First-principles data

Sc3AsSeS (space group Imm2) by DFT-PBEsol -> density of states within about 0.4 eV of the Fermi level 0.445 states/eV per atom, shear modulus (Hill average) 57.03 GPa, Young's modulus (Hill average) 142.8 GPa, energy of mixing from Sc3AsSe2 and Sc3AsS2 in the Immm structure 3.825 meV/atom, Poisson's ratio (Hill average) 0.252, longitudinal speed of sound in a polycrystal 6.044 km/s
orthorhombic TiNiSi (space group Pnma), neutral Ni-on-Ti antisite, 24-atom cell by SOGGA -> density of states within about 0.4 eV of the Fermi level 0.681 states/eV per atom